Simulation summary

Formula & Space group & System & Method & Remark & Magnetic moment [μB per atom] \\
\hline
intermetallic FeCo$_4$ & - & (0001) slab, about 8 Å thick ({111} on the underlying cubic axes), with Ni for the outermost Co & WC & - & 1.7 \\
YMnGe & - & (001) film, about 14 Å thick (on the ordered crystal's own axes) & HSE06 hybrid DFT & - & 1.2 \\
monoclinic As2 Ba1 Mn1 O8(100) surface & C2/m & 8.1 Å film & MGGAC & not the ground state & 0.2 \\
monoclinic lanthanum nickel titanium oxide La$_2$NiTiO$_6$(010) surface & P2$_1$/c & 8.3 Å film & optPBE-vdW & - & 0.2 \\
trigonal manganese gallium silicide Mn$_2$Ga$_2$Si(0001) surface & P$\bar{3}$m1 & 10.0 Å film & DFT (PBEsol) & - & 0.8 \\
orthorhombic intermetallic CoPt$_6$Ni$_5$(010) surface & Cmmm & 17.1 Å film & DFT (PBEsol) & - & 0.6 \\
tetragonal As1 Co2 P1 Sr1(100) surface & I4mm & 5.7 Å film & r2SCAN meta-GGA & - & 0.3 \\
orthorhombic manganese rhodium silicide Mn$_2$Rh$_3$Si(010) surface & Cmmm & 18.9 Å film & r2SCAN meta-GGA & - & 1.5 \\
monoclinic chromium silver sulfide Cr$_2$AgS$_4$ & C2/m & - & DFT-LDA & - & 0.7 \\
trigonal Br1 Cr1 Se1 & P3m1 & atomically thin sheet, 3 layers & rVV10 & - & 1.0 \\
rhombohedral intermetallic FeIr$_2$Pd & R3m & - & r2SCAN meta-GGA & - & 0.7 \\
tetragonal intermetallic FePt$_5$(110) surface & P4/mmm & 3.9 Å film & DFT (PBEsol) & - & 0.6 \\
intermetallic NiAu & - & (001) slab, about 14 Å thick, with Ag for the outermost Au & DFT-LDA & - & 0.2 \\
intermetallic Co$_3$PtNi$_2$ & - & (001) slab, about 10 Å thick & HSE06 hybrid DFT & doubtful: the run may have ended in a false, metastable or unconverged electronic or spin state & 1.3 \\
TiNiSi-type MnCoSi & - & - & DFT (PBEsol) & - & 1.1 \\
orthorhombic titanium manganese antimonide TiMnSb(010) surface & Pnma & 7.6 Å film & DFT (PBEsol) & doubtful & 0.6 \\
titanium zinc nitride Ti$_2$ZnN & - & (10$\bar{1}$0) slab, about 13 Å thick, with Cr for the outermost Ti & HSE06 hybrid DFT & - & 0.4 \\
tetragonal iron aluminum silicide Fe$_5$AlSi$_4$(101) surface & P4/mmm & 10.8 Å film & DFT-LDA & - & 0.2 \\
RuPtNi2Al2 & - & (110) film, about 8 Å thick, with Cu for the outermost Al & DFT (PBEsol) & - & 0.0 \\
TiAl3-type VPt$_3$(100) surface & - & 3.8 Å film & DFT-LDA & - & 0.0 \\
DyAl2Si2 & P-3m1 & - & HISS & not the ground state & 1.0 \\
double perovskite RuNiLa2O6 & - & (010) surface, film 11.3 angstroms in thickness & DFT (PBEsol) & - & 0.3 \\
rhombohedral magnesium lanthanum manganese oxide MgLa$_2$MnO$_6$(11$\bar{2}$0) surface & R$\bar{3}$ & 11.0 Å film & r²SCAN+rVV10 & - & 0.3 \\
tetragonal intermetallic NiRh$_3$Ag$_2$Cu$_6$ & I4mm & - & DFT (PBEsol) & - & 0.1 \\